{"formula": "zinc orthovanadate", "sg": "P1̄", "case": "15 GPa", "xc": "HSE06 hybrid DFT", "remark": "without LO-TO splitting", "top zone-centre optical mode [cm⁻¹]": 940}
{"formula": "ordered Cs₀.₅Rb₀.₅AuO₂", "sg": "Amm2", "xc": "DD-r2SCANH", "calculated band-gap energy [eV]": 4.85}
{"formula": "Ca-Pd-Ag compound CaPd₂Ag₄", "sg": "I4/mmm", "xc": "SOGGA", "atomic volume [Å³/atom]": 17.7}
{"formula": "BaCdSnO4", "sg": "Pmc21", "xc": "DFT (PBEsol)", "remark": "doubtful: two programs disagree under PBEsol", "mh* (harmonic average over directions) [m0]": 5.037}
{"formula": "tungsten rhodium oxide (WRhO₄)", "sg": "Cmmm", "case": "same cell size and shape as WCrO₄", "xc": "PET-OMat-S (machine-learned potential)", "remark": "doubtful: it relaxed to a cell whose proportions differ from the given one's by over 8%", "maximum phonon frequency at Γ (simulation cell) [cm⁻¹]": 791.4}
{"formula": "calcium platinum nickel silicide (CaPtNiSi₂)", "sg": "I4̄m2", "xc": "HSE06 hybrid DFT", "lowest ω_opt(Γ) (< 0 if imaginary) [cm⁻¹]": 126.5}
{"formula": "zirconium nickel silicide (ZrNi₂Si₂)", "sg": "I4/mmm", "case": "-1.5% biaxial strain parallel to (110)", "xc": "DFT (PBEsol)", "N(E) within ~0.2 eV of EF [states/eV per atom]": 0.571, "energy difference ΔE with respect to the unstrained lattice [meV/atom]": 6.398, "average in-plane stress (tensile positive) [GPa]": -5.200}
{"formula": "CaAl2Te4", "sg": "P4/nbm", "case": "+1% biaxial strain in the (001) plane", "xc": "r2SCAN meta-GGA", "atomic volume [Å³/atom]": 32.5}
{"formula": "cesium tin lead antimonide (Cs₄Sn₃PbSb₄)", "sg": "P3m1", "case": "-1.6% biaxial strain parallel to (101̄0)", "xc": "r2SCANh", "calculated band-gap energy [eV]": 0.55}
{"formula": "ZnInNO", "sg": "Pmc2₁", "xc": "DFT (PBEsol)", "lowest ω_opt(Γ) (< 0 if imaginary) [cm⁻¹]": 69.96, "lattice thermal conductivity (κxx + κyy + κzz)/3 at 300 K [W m-1 K-1]": 18.45, "isotopically pure lattice thermal conductivity κ_pure at 300 K, averaged over x, y and z [W m-1 K-1]": 18.80}
{"formula": "TiNbCAs", "sg": "P6̄m2", "xc": "r2SCAN-L", "heat of formation [eV/atom]": -0.88}
{"formula": "AgScSiSe4", "sg": "I-4", "xc": "DFT (PBEsol)", "heat of formation [eV/atom]": -0.70}